Calculated properties

crystal, space group, system, functional, remark, result
orthorhombic SnWS₄, Imma, +1% [010] uniaxial strain, r2SCAN, -, N(E) within ~0.4 eV of EF 0.358 states/eV per atom; energy relative to the unstrained structure 0.285 meV/atom; stress along the uniaxial loading direction (positive for tension) 0.392 GPa
cementite-type Ni₃C, -, -, LDA, doubtful, N(E) within ~0.4 eV of EF 0.584 states/eV per atom
hexagonal Co₂Mg₉Ca, P6/mmm, -, rSCAN, -, N(E) within ~0.4 eV of EF 0.670 states/eV per atom
monoclinic ordered W₀.₅Mo₀.₅Te₂, P2₁/m, under +2.25% shear between [100] and [010], PBE+D3(BJ), -, N(E) within ~0.4 eV of EF 0.334 states/eV per atom; energy relative to the unstrained structure 2.060 meV/atom; shear stress 1.203 GPa
trigonal ordered TiS₀.₅Se₀.₇₅Te₀.₇₅, P3m1, in the unit cell of Mo₄S₂Se₃Te₃, LDA, -, N(E) within ~0.4 eV of EF 0.770 states/eV per atom
orthorhombic NiCoSi₄, Imma, -, PBEsol, -, N(E) within ~0.4 eV of EF 0.202 states/eV per atom
orthorhombic Al₂TiN₃, Pmmn, -, revPBE, -, N(E) within ~0.4 eV of EF 0.168 states/eV per atom
orthorhombic Nb₄Ta₄SiCN₄, C222, (001) plane strained biaxially by -1.5%, PBEsol, -, N(E) within ~0.4 eV of EF 0.408 states/eV per atom; energy relative to the unstrained structure 9.000 meV/atom; average of the two in-plane principal stresses (tension taken as positive) -7.695 GPa
monoclinic WNb₃O₈, C2/m, (001) plane strained biaxially by -1.5%, PBEsol, -, N(E) within ~0.4 eV of EF 0.426 states/eV per atom; energy relative to the unstrained structure 4.554 meV/atom; average of the two in-plane principal stresses (tension taken as positive) -4.367 GPa
Hf4Zr2CP5, Cm, -, PBEsol, -, N(E) within ~0.4 eV of EF 0.373 states/eV per atom
monoclinic Mg₁₀GeBi, C2, (001) plane strained biaxially by +0.8%, PBE, -, N(E) within ~0.4 eV of EF 0.441 states/eV per atom; average of the two in-plane principal stresses (tension taken as positive) 0.455 GPa
rhombohedral CoLi₃F₆, R3̄, -, revPBE, doubtful, N(E) within ~0.4 eV of EF 0.433 states/eV per atom; degree of spin polarisation around EF -75.35 %